We ran r2SCAN on Zn substituting for Al in In2GaAlP4 (I-42m) (1 in 4) and found that its lattice constant a is 5.646 Å, its lattice constant c is 11.47 Å, its mean distance from the doped site to its 4 nearest neighbours is 2.381 Å and its change in volume per atom is -0.206 %.

We ran r2SCAN on orthorhombic intermetallic Au5Cu6Zn (Immm, orthorhombic) and found that its lattice constant a is 3.948 Å, its lattice constant b is 7.304 Å, its lattice constant c is 11.86 Å, its density is 13.90 g/cm³, its mean distance to the nearest neighbour is 2.657 Å and its shortest distance between two atoms is 2.623 Å.

When Li2MgZrSe4 (P2/m) is calculated with PBEsol, the lattice constant a is 6.621 Å, the lattice constant b is 3.827 Å, the lattice constant c is 6.679 Å, the density is 4.623 g/cm³, the mean distance to the nearest neighbour is 2.687 Å and the β of the conventional cell is 109.1 °.

When BaGe2 (Cmmm) is calculated with PBEsol (remark: doubtful: the k-mesh, or the interpolation on it, may be too coarse), the lattice constant a is 4.543 Å and the lattice constant b is 7.577 Å.

When lutetium incorporated on the yttrium sublattice (Lu_Y) in tetragonal yttrium copper phosphide (YCuP) (I41md, tetragonal) (1/10 substitution) is calculated with r2SCAN, the lattice constant a is 3.916 Å, the lattice constant c is 13.64 Å, the mean distance from the doped site to its 12 nearest neighbours is 2.976 Å and the change in volume per atom is -0.539 %.

We ran r2SCAN on oxygen incorporated on the nitrogen sublattice (O_N) (3-fold site) in a sheet of W2N3 (ditungsten trinitride) (1/21 substitution) and found that its lattice constant a is 2.892 Å, its height between the outermost atoms is 5.183 Å, its mean distance from the doped site to its 3 nearest neighbours is 2.063 Å and its change in area per atom is -0.203 %.

We ran r2SCAN on lead incorporated on the thallium sublattice (Pb_Tl) (site 1 of 2) in monoclinic potassium sodium thallium oxide (KNaTl2O2) (Cm, monoclinic) (1/12 substitution) and found that its lattice constant a is 12.99 Å, its lattice constant b is 3.557 Å, its lattice constant c is 6.062 Å, its mean distance from the doped site to its 3 nearest neighbours is 2.230 Å and its change in volume per atom is 1.357 %.

We ran r2SCAN on trigonal cadmium zinc oxide (Cd3Zn5O8) (P3m1, trigonal) and found that its lattice constant a is 3.338 Å and its lattice constant c is 22.14 Å.

We ran r2SCAN on indium incorporated on the germanium sublattice (In_Ge) in orthorhombic yttrium platinum germanide (YPt2Ge) (Pnma, orthorhombic) (1/8 substitution) and found that its lattice constant a is 7.355 Å, its lattice constant b is 7.074 Å, its lattice constant c is 5.696 Å, its mean distance from the doped site to its 9 nearest neighbours is 2.836 Å and its change in volume per atom is 1.628 %.

We ran r2SCAN+D3(BJ) on monoclinic Hf3TaS2Se6 (P2/m, monoclinic) and found that its lattice constant a is 8.797 Å, its lattice constant b is 3.643 Å and its lattice constant c is 8.847 Å.

When mercury incorporated on the gallium sublattice (Hg_Ga) in trigonal intermetallic Sr2RuGa6 (P-3, trigonal) (1/18 substitution) is calculated with r2SCAN, the lattice constant a is 6.051 Å, the lattice constant c is 5.842 Å, the mean distance from the doped site to its 3 nearest neighbours is 2.849 Å and the change in volume per atom is 1.417 %.

When cobalt incorporated on the indium sublattice (Co_In) in cubic indium gallium platinum oxide (In6Ga2PtO8) (Fm-3m, cubic) (1/12 substitution) is calculated with r2SCAN, the lattice constant a is 9.979 Å, the mean distance from the doped site to its 5 nearest neighbours is 2.207 Å and the change in volume per atom is -1.504 %.